Within HSE06, hexagonal RuNiMo (P6̄m2) is found to have a DOS within ~0.2 eV of EF of 0.966 states/eV per atom, an avg. Fermi velocity vF of 3.904 10⁵ m/s, an arithmetic mean of the Voigt and Reuss shear moduli of 48.65 GPa, a modulus of elasticity (Hill average) of 138.1 GPa, an elastic stiffness constant C11 of 409.4 GPa and an elastic stiffness constant C12 of 268.9 GPa. Within optB86b-vdW, monoclinic VTiS₃Se (Cm) is found to have a DOS within ~0.2 eV of EF of 0.533 states/eV per atom, a spin polarization near the Fermi level of 56.57 % and a highest spin moment of any atom of 0.898 μ_B. Within PBEsol, tetragonal SnPt₂HfCa (I4̄m2) is found to have a DOS within ~0.2 eV of EF of 0.620 states/eV per atom. Within PBEsol, tetragonal SnLaMg (P4/nmm) is found to have a DOS within ~0.2 eV of EF of 0.875 states/eV per atom, an arithmetic mean of the Voigt and Reuss shear moduli of 29.30 GPa, a modulus of elasticity (Hill average) of 74.76 GPa, an elastic stiffness constant C11 of 99.07 GPa, an elastic stiffness constant C12 of 33.72 GPa and an elastic stiffness constant C13 of 39.61 GPa. rhombohedral SnCrNa₂I₆ (R3) was studied in PBEsol+SOC, where its DOS within ~0.2 eV of EF equals 0.341 states/eV per atom, its highest spin moment of any atom equals 3.600 μ_B and its magnitude of the largest atomic orbital magnetic moment equals 0.047 μ_B. Within r2SCAN+D3(BJ)-ATM, rhombohedral Ti₂VSe₆ (R3̄) (lattice parameters set to SnTi₂Se₆ values) is found to have a DOS within ~0.2 eV of EF of 0.377 states/eV per atom, a spin polarization near the Fermi level of 62.60 % and a highest spin moment of any atom of 1.519 μ_B. Within r2SCAN, tetragonal ordered Ti₂Ge₀.₅Si₀.₅ (I422) is found to have a DOS within ~0.2 eV of EF of 0.452 states/eV per atom, a Drude ħω_p (rms average over x, y and z) of 3.184 eV, an ab-plane unscreened plasma frequency of 2.626 eV, a c-axis Drude plasma frequency of 4.076 eV, a ⟨ρλ⟩ (orientational average) of 18.87 10⁻¹⁶ Ω m² and a bulk resistivity × MFP, basal plane of 26.26 10⁻¹⁶ Ω m². tetragonal CuAgCaSi₂ (I4̄m2) (pressurized to 3 GPa) was studied in HSE06, where its DOS within ~0.2 eV of EF equals 0.243 states/eV per atom. La2CuO2 (I4/mmm) (on the lattice of La2ZnO2) was studied in LDA, where its DOS within ~0.2 eV of EF equals 0.419 states/eV per atom. trigonal ordered Sr₀.₅Ca₀.₅AuGa (P3̄m1) (uniaxially strained by +0.75% along [11̄00]) was studied in HSE06, where its DOS within ~0.2 eV of EF equals 0.437 states/eV per atom, its E(ε) − E(0) equals 0.226 meV per atom and its axial stress under uniaxial loading (tensile positive) equals 0.567 GPa. Within LDA, tetragonal Ni₂CuMo (I4̄m2) is found to have a DOS within ~0.2 eV of EF of 1.054 states/eV per atom and an avg. Fermi velocity vF of 2.174 10⁵ m/s. cubic Pt (Fm3̄m) was studied in WC, where its DOS within ~0.2 eV of EF equals 1.785 states/eV per atom and its avg. Fermi velocity vF equals 4.388 10⁵ m/s. tetragonal Ni₂B (I4/mcm) (pressurized to 1.5 GPa) was studied in LDA, where its DOS within ~0.2 eV of EF equals 0.604 states/eV per atom. Within HSE06, ZrInSi2 (P4/mmm) is found to have a DOS within ~0.2 eV of EF of 0.495 states/eV per atom, an elastic stiffness constant C11 of 96.21 GPa, an elastic stiffness constant C12 of 124.3 GPa, an elastic stiffness constant C13 of 87.93 GPa, an elastic stiffness constant C33 of 171.5 GPa and an elastic stiffness constant C44 of 56.34 GPa. Within LDA, Cu3Au-type InNi₃ (+2.4% [001] uniaxial strain, lateral dimensions fixed) is found to have a DOS within ~0.2 eV of EF of 1.185 states/eV per atom, an avg. Fermi velocity vF of 2.090 10⁵ m/s, a spin polarization near the Fermi level of -42.01 % and a highest spin moment of any atom of 0.231 μ_B. Within GFN1-xTB (tight binding), tetragonal Cu₂AgI₄ (P4̄2m) is found to have a DOS within ~0.2 eV of EF of 1.194 states/eV per atom, an arithmetic mean of the Voigt and Reuss shear moduli of 8.66 GPa, a modulus of elasticity (Hill average) of 22.88 GPa, an elastic stiffness constant C11 of 31.22 GPa, an elastic stiffness constant C12 of 19.20 GPa and an elastic stiffness constant C13 of 16.89 GPa. rhombohedral AlGa₄N₂As₃ (R3m) was studied in LDA, where its DOS within ~0.2 eV of EF equals 0.114 states/eV per atom. orthorhombic VTi₂Si₃ (Amm2) ((100)-plane biaxial strain: +0.8%) was studied in TASK, where its DOS within ~0.2 eV of EF equals 0.518 states/eV per atom. Within SOGGA11, NbMoNiAl (F-43m) is found to have a DOS within ~0.2 eV of EF of 0.584 states/eV per atom and an avg. Fermi velocity vF of 2.260 10⁵ m/s. tetragonal AlIr₂Sr₂Si (P4mm) was studied in PBEsol, where its DOS within ~0.2 eV of EF equals 0.487 states/eV per atom, its arithmetic mean of the Voigt and Reuss shear moduli equals 39.88 GPa, its modulus of elasticity (Hill average) equals 94.65 GPa, its elastic stiffness constant C11 equals 165.6 GPa, its elastic stiffness constant C12 equals 50.31 GPa and its elastic stiffness constant C13 equals 23.61 GPa. Within WC, trigonal Ag₂LaCaAs₂ (P3̄m1) (lattice parameters set to CaLaPd₂As₂ values) is found to have a DOS within ~0.2 eV of EF of 0.336 states/eV per atom. orthorhombic NbW₂HfSi₄ (Pmm2) was studied in r2SCAN, where its DOS within ~0.2 eV of EF equals 0.484 states/eV per atom. Within r2SCAN, CdBiP (C2) is found to have a DOS within ~0.2 eV of EF of 0.026 states/eV per atom. Within PBEsol, tetragonal AgCoZr₄ (P4/mmm) is found to have a DOS within ~0.2 eV of EF of 0.695 states/eV per atom, a spin polarization near the Fermi level of -11.81 %, an arithmetic mean of the Voigt and Reuss shear moduli of 46.20 GPa, a modulus of elasticity (Hill average) of 123.0 GPa, an elastic stiffness constant C11 of 194.2 GPa and an elastic stiffness constant C12 of 78.28 GPa.